Computed values

rev-vdW-DF2 run on RhCl(PF₃)₂* + H* -> Rh(PF₃)₂* + HCl* on Rh (211) (remark: this method missed its lab check; a bond is so stretched that an adsorbate may be little more than its pieces; freeing the products takes more than this barrier; the barrier may be far too high, as the path may not begin at the reactant's lowest pose; probably too high; only an estimate, as no saddle converged; a reactant or product has no intact minimum) finished: activation barrier from the separately adsorbed reactants = 1.26 eV
RPBE//rev-vdW-DF2 run on Al(CH₃)₃(a) + RuCl₂(CO)₃(a) → Al(CH₃)₃Cl(a) + RuCl(CO)₃(a) on a Ru(0001) surface (remark: only an estimate, as no saddle converged; further bonds break past the saddle) finished: activation barrier from the separately adsorbed reactants = 0.60 eV
r²SCAN+rVV10//rev-vdW-DF2 run on H₂* + Cl* → HCl* + H* on Ir(111) (remark: the same calculation in rev-vdW-DF2 missed its lab check; only an estimate, as no saddle converged) finished: activation barrier from the separately adsorbed reactants = 0.28 eV
r²SCAN+rVV10//rev-vdW-DF2 run on MoO₂Br₂* + Al* -> MoO₂Br* + AlBr* on Mo (111) (remark: the same calculation in rev-vdW-DF2 missed its lab check) finished: activation barrier from the separately adsorbed reactants = 0.89 eV